Q: What does transition-state theory on optB88-vdW//r²SCAN+rVV10 give for the reaction O-H* + MoCl5 → O-MoCl4* + HCl at a full inhibitor layer of ethanol (bound by EtOH + OH* → C2H5O* + H2O; 4.1 per nm²), less one molecule per cell, on a-TiO2 (4.1 OH/nm²) (supercell area 1.46 nm², p_gas = 10 Pa) (remark: not checked against measurements; from a constrained structure, not a true saddle; one patch of a glass that a learned potential made; the products lie above the transition state; with estimated vibrations)?
A: The log10 of the rate constant from the adsorbed state in s⁻¹ at 400 °C is 5.3.

Task: estimate the transition-state theory on rev-vdW-DF2//r²SCAN+rVV10 result for the reaction Mo(MeCp)(CO)2(NO) → C8H6MoNO3* + H* (by C-H scission; Mo(MeCp)(CO)2(NO) = dicarbonyl(methylcyclopentadienyl)(nitrosyl)molybdenum) on native copper oxide modeled as Cu2O(100) with 5.6 bridging OH nm⁻² (supercell area 1.43 nm², p_gas = 10 Pa) (remark: this method missed its lab check on sticking probabilities; a lower path may exist; with estimated vibrations).
Answer: log10 of the rate constant from the adsorbed state in s⁻¹ at 250 °C -3.2

Task: estimate the transition-state theory on HSE06-D3(BJ)//r²SCAN+rVV10 result for the reaction O-H* + Ru(tmm)(CO)3 → O-Ru(CO)3(tmm·H)* (Ru(tmm)(CO)3 = tricarbonyl(trimethylenemethane)ruthenium) on amorphous Al2O3 with 7.2 OH per nm² (1.11 nm² cell, gas at 10 Pa) (remark: r2SCAN+rVV10 missed its lab check on sticking probabilities; a lower path may exist; one patch of a glass that a learned potential made; the slab has a lower form; with estimated vibrations).
Answer: log10 of the rate constant from the adsorbed state in s⁻¹ at 250 °C 2.2

Q: What does transition-state theory on optB88-vdW//r²SCAN+rVV10 give for the reaction aniline → C6H6N* + H* (by C-H scission, with the H going to the surface's N) on bare TiN(100) slab (supercell area 1.16 nm², p_gas = 10 Pa) (remark: r2SCAN+rVV10 missed its lab check on sticking probabilities; with estimated vibrations)?
A: The log10 of the rate constant from the adsorbed state in s⁻¹ at 250 °C is -0.8.

Q: What does transition-state theory on ωB97M-V//r²SCAN+rVV10 give for the reaction Ru(CO)3(tmm·H)* + H2 → Ru(CO)2(tmm·H)(H2)* + CO on a-Ta2O5 (4.7 OH/nm²) after the reaction O-H* + Ru(tmm)(CO)3 → O-Ru(CO)3(tmm·H)* (supercell area 1.27 nm², p_gas = 10 Pa) (remark: not checked against measurements; a lower path may exist; one patch of a glass that a learned potential made; the slab has a lower form; with estimated vibrations)?
A: The log10 of the rate constant from the adsorbed state in s⁻¹ at 250 °C is -2.0.

Task: estimate the transition-state theory on optB88-vdW//r²SCAN+rVV10 result for the reaction Hf(NEtMe)4 → HfC12H32N4(H)* (in which the surface's O-H bond parts, with what it took from the surface in brackets; Hf(NEtMe)4 = tetrakis(ethylmethylamido)hafnium) at a full inhibitor layer of bis(dimethylamino)dimethylsilane (bound by SiMe2(NMe2)2 + H* → SiC4H12N* + C2H7N; 1.7 per nm²), less one molecule per cell, on a-HfO2 (6.7 OH/nm²) (supercell area 1.19 nm², p_gas = 10 Pa) (remark: not checked against measurements; crowded by its periodic images; one patch of a glass that a learned potential made; with estimated vibrations).
Answer: log10 of the rate constant from the adsorbed state in s⁻¹ at 250 °C 9.4

Q: What does transition-state theory on optB88-vdW//r²SCAN+rVV10 give for the reaction [C12H28NSi]* + HfCl4 → Cl* + [C12H28NSi]HfCl3* at a full inhibitor layer of (dimethylamino)dimethyl(octyl)silane (bound by SiMe2(nOct)(NMe2) → SiC12H28N* + ½ H2; 1.3 per nm²) on clean (111) surface of copper (supercell area 1.48 nm², p_gas = 10 Pa) (remark: not checked against measurements; with estimated vibrations)?
A: The log10 of the rate constant from the adsorbed state in s⁻¹ at 250 °C is 2.4.

Q: What does transition-state theory on rev-vdW-DF2//r²SCAN+rVV10 give for the reaction triazole → C2H2N3* + H* (by N-H scission; triazole = 1,2,4-triazole) on bare Ru(0001) (1.01 nm² cell, gas at 10 Pa) (remark: this method missed its lab check on sticking probabilities; with estimated vibrations)?
A: The log10 of the rate constant from the adsorbed state in s⁻¹ at 250 °C is 10.2.

Q: What does transition-state theory on rev-vdW-DF2//r²SCAN+rVV10 give for the reaction O-[C6H12BO2]* + MoCl5 → O-MoCl4* + [C6H12BO2]Cl at a full inhibitor layer of pinacolborane (bound by HBpin + H* → BC6H12O2* + H2; 2.8 per nm²), less one molecule per cell, on a-SiO2 (4.1 OH/nm²) (supercell area 1.45 nm², p_gas = 10 Pa) (remark: not checked against measurements; one patch of a glass that a learned potential made; the slab has a lower form; with estimated vibrations)?
A: The log10 of the rate constant from the adsorbed state in s⁻¹ at 400 °C is -1.3.

Q: What does transition-state theory on rev-vdW-DF2//r²SCAN+rVV10 give for the reaction Mo(PhEt)2 → C16H19Mo* + H* (by C-H scission; Mo(PhEt)2 = bis(ethylbenzene)molybdenum) at a full inhibitor layer of butylphosphonic acid (bound by BuPO3H2 → PC4H10O3* + ½ H2; 5.9 per nm²) on clean (110) surface of molybdenum (supercell area 1.54 nm², p_gas = 10 Pa) (remark: not checked against measurements; from a constrained structure, not a true saddle; the inhibitors move aside, over an unknown barrier; with estimated vibrations)?
A: The log10 of the rate constant from the adsorbed state in s⁻¹ at 250 °C is -93.6.

Task: estimate the transition-state theory on rev-vdW-DF2//r²SCAN+rVV10 result for the reaction SiMe3(NHSiMe3) → hmds* + H* (by N-H scission; SiMe3(NHSiMe3) = hexamethyldisilazane) on clean (110) surface of tungsten (supercell area 1.13 nm², p_gas = 10 Pa) (remark: this method missed its lab check on sticking probabilities; with estimated vibrations).
Answer: log10 of the rate constant from the adsorbed state in s⁻¹ at 250 °C 7.1

Q: What does transition-state theory on optB88-vdW//r²SCAN+rVV10 give for the reaction O-[C6H11]* + MoCl5 → O-MoCl4* + [C6H11]Cl at a full inhibitor layer of 3-hexyne (bound by hexyne + H* → C6H11*; 2.7 per nm²) on amorphous MoO3 with 4.1 OH per nm² (a model of molybdenum's native oxide) (1.46 nm² cell, gas at 10 Pa) (remark: not checked against measurements; a structure isn't fully relaxed; from a constrained structure, not a true saddle; one patch of a glass that a learned potential made; with estimated vibrations)?
A: The log10 of the rate constant from the adsorbed state in s⁻¹ at 400 °C is -9.0.

Task: estimate the transition-state theory on rev-vdW-DF2//r²SCAN+rVV10 result for the reaction MoO2Br2 → MoO2Br* + Br* on hydroxylated m-ZrO2(-111) surface (4.5 bridging OH/nm²) (supercell area 1.33 nm², p_gas = 10 Pa) (remark: this method missed its lab check on sticking probabilities; an approximate top, which may be no true saddle; an unconfirmed saddle; includes a rearrangement of the surface; the adsorbed molecule has a nearly broken bond; with estimated vibrations).
Answer: log10 of the rate constant from the adsorbed state in s⁻¹ at 250 °C 11.7

Q: What does transition-state theory on rev-vdW-DF2//r²SCAN+rVV10 give for the reaction N-H* + HfCl4 → N-HfCl3* + HCl at a full inhibitor layer of methanesulfonic acid (bound by MeSO3H + NH2* → CH3SO3* + NH3; 3.4 per nm²) on NH2/NH-terminated amorphous Si3N4 (4.3 NH2/nm², 4.3 NH/nm²) (supercell area 1.16 nm², p_gas = 10 Pa) (remark: not checked against measurements; its edge-sharing tetrahedra may be unusually reactive; one patch of a glass that a learned potential made; the slab has a lower form; with estimated vibrations)?
A: The log10 of the rate constant from the adsorbed state in s⁻¹ at 250 °C is -9.3.

Task: estimate the transition-state theory on optB88-vdW//r²SCAN+rVV10 result for the reaction Ru(tmm)(CO)3 → Ru(tmm)(CO)2* + CO* (Ru(tmm)(CO)3 = tricarbonyl(trimethylenemethane)ruthenium) at a full inhibitor layer of acetic acid (bound by AcOH → C2H3O2* + ½ H2; 6.8 per nm²), less one molecule per cell, on clean (0001) surface of cobalt (supercell area 1.47 nm², p_gas = 10 Pa) (remark: not checked against measurements; from a constrained structure, not a true saddle; the inhibitors move aside, over an unknown barrier; the top may be a constrained point on the way into the layer; with estimated vibrations).
Answer: log10 of the rate constant from the adsorbed state in s⁻¹ at 250 °C -10.5

Task: estimate the transition-state theory on rev-vdW-DF2//r²SCAN+rVV10 result for the reaction N-H* + MoOCl4 → N-MoCl4(OH)* on AlN(0001), with NH2 on three in four of the top Al atoms and NH3 on the rest (1.00 nm² cell, gas at 10 Pa) (remark: this method missed its lab check on sticking probabilities; an electron probably moves on adsorption; other bonds change too; the adsorbed molecule is an ion; the polar slab has an unscreened field; with estimated vibrations).
Answer: log10 of the rate constant from the adsorbed state in s⁻¹ at 250 °C 0.7

Task: estimate the transition-state theory on rev-vdW-DF2//r²SCAN+rVV10 result for the reaction RuCpEt(CO)2 → Ru(C5H5)Et(CO)* + CO (RuCpEt(CO)2 = dicarbonyl(cyclopentadienyl)(ethyl)ruthenium) on a-WO3 with 4.1 OH/nm² (W native oxide model) (supercell area 1.46 nm², p_gas = 10 Pa) (remark: this method missed its lab check on sticking probabilities; may be too low, as electrons probably enter the slab's coarsely sampled conduction band; one patch of a glass that a learned potential made; with estimated vibrations).
Answer: log10 of the rate constant from the adsorbed state in s⁻¹ at 250 °C -4.6